Computed values

## GaTi2As3 in P-6m2, no. 187, substitutional Cd on the Ga site (Cd(Ga)), 1 in 4
LDA results
density of states within about 0.4 eV of the Fermi level: 0.524 states/eV per atom

## GaLa6As in P4/mmm, no. 123
PBE results
density of states within about 0.4 eV of the Fermi level: 1.199 states/eV per atom

## Nb2TaC3 in Immm, no. 71, (010) surface, 6.7 Å film
WC results
remark: doubtful: it includes the strain energy of another functional's geometry
surface energy: 1.79 J/m²

## K2PtCl4 in P4/mmm, neutral Pt vacancy, 28-atom cell
r2SCAN results
net spin moment of the cell: 2 μB
largest spin moment on one atom: 0.323 μB

## ordered W0.75Mo0.25S2 in Pmm2, no. 25, neutral vacant S site (Va(S)) (site 1 of 4), 24-atom cell, from the pure elements
PBE+D3(BJ) results
formation energy: 3.49 eV

## W3VS8 in P-6m2, Bi substituting for W (site 2 of 2), 11.1% Bi
PBE+D3(BJ) results
lattice constant a: 3.216 Å
lattice constant c: 23.83 Å
mean distance from the doped site to its 6 nearest neighbours: 2.687 Å
change in volume per atom: 3.587 %

## AlGaCu2S4 in I-4, no. 82, neutral vacant Al site (Va(Al)), 32-atom cell, from the pure elements
PBE results
formation energy: 3.82 eV

## Cu2InAlO4 in P-3m1, (10-10) surface, 8.0 Å film
PBEsol results
surface energy: 0.64 J/m²

## chalcopyrite BeSiAs2, (110) surface, 11.3 Å film
r2SCAN results
ionization energy: 5.44 eV

## Rb2FBr in P4/mbm, no. 127
PBE results
formation energy: -2.15 eV per atom

## Hf2ScKO6 in Pmm2, no. 25
rSCAN results
remark: doubtful: it includes the strain energy of another functional's geometry
formation energy: -3.33 eV per atom

## KSbSe2 in P2/c, no. 13, (001) surface, 18.8 Å film
HSE06@PBE results
electron affinity: 3.62 eV

## Si4C3Ge in P-4m2, no. 115
r2SCAN results
density of states within about 0.4 eV of the Fermi level: 0.150 states/eV per atom

## Sc2Ge2S5 in P-3m1, no. 164
LAK results
remark: doubtful: it includes the strain energy of another functional's geometry
formation energy: -1.19 eV per atom

## Al4Zr2C5 in R-3m, Sn substituting for Al (site 2 of 2), 25% Sn
LAK results
density of states within about 0.4 eV of the Fermi level: 0.099 states/eV per atom

## Zn4TeO3 in P-43m
PBE results
density: 5.739 g/cm³
mean distance to the nearest neighbour: 2.140 Å
lattice constant a: 5.020 Å
mean distance from O to its 4 nearest neighbours: 2.090 Å

## ordered AlSb0.5As0.5 in P-4m2, no. 115, substitutional Se on the As site (Se(As)), 1 in 8
r2SCAN results
remark: doubtful: it includes the strain energy of another functional's geometry
substitution energy: 0.66 eV

## Zn, film with its surfaces parallel to the (0001) planes, about 7 Å thick
WC results
work function: 4.23 eV

## NiCu2 in Fm-3m
LDA results
volume: 12.5 Å³ per atom

## monoclinic BiBaO3 in C2/m, no. 12, substitutional N on the O site (N(O)) (3-fold site), 8.33% N
optB88-vdW results
density of states within about 0.4 eV of the Fermi level: 0.126 states/eV per atom

## Ca2NH in P-3m1, no. 164, (10-10) surface, 15.0 Å film
HSE06@PBE results
computed band gap: 1.38 eV

## MoGeSi in Pmn21, (100) surface, 3.4 Å film
PBE results
mean distance to the nearest neighbour: 2.460 Å
distance between the film's outermost nuclei: 2.038 Å
shortest distance between two atoms: 2.401 Å

## ilmenite-type TiZnO3 in R-3, no. 148, (0001) surface, 9.2 Å film
PBEsol results
electron affinity: 3.36 eV

## ordered Sn0.5Ge0.5Se in P2_1/m, no. 11, two-dimensional crystal, 4 layers
vdW-DF-cx results
ionization energy: 4.81 eV

## ordered In0.5Al0.5P in Pmc2_1, no. 26, (010) surface, 6.9 Å film
PBEsol results
electron affinity: 3.90 eV

## Ba2ScTaO6 in P4/mmm, neutral O vacancy (next to 2 Sc), 30-atom cell, from the pure elements
MACE-MPA-0 (machine-learned potential) results
formation energy: 5.38 eV

## Sn3S2Se3Te in Cm, no. 8, two-dimensional crystal, 2 layers
LDA results
density of states within about 0.2 eV of the Fermi level: 0.119 states/eV per atom

## Al2GaBAs4 in Cm, no. 8
r2SCAN results
lattice constant a: 14.30 Å
lattice constant b: 3.842 Å
lattice constant c: 6.697 Å

## ordered Zr0.5Ti0.5O2 in I-4m2, no. 119, (100) surface, 7.8 Å film
PBEsol results
electron affinity: 3.93 eV

## ordered CoSi0.75Ge0.25 in Im-3m, no. 229
PBEsol results
density: 7.528 g/cm³
mean distance to the nearest neighbour: 2.414 Å
lattice constant a: 5.574 Å
mean distance from Si to its 8 nearest neighbours: 2.414 Å
mean distance from Ge to its 8 nearest neighbours: 2.414 Å

## PdCo in P-3m1, no. 164, (10-10) surface, 4.5 Å film
LDA results
work function: 5.35 eV

## PtS2 in P-3m1, no. 164, two-dimensional crystal, 1 layer
SevenNet-0+D3(BJ) (machine-learned potential) results
cleavage energy: 0.72 J/m²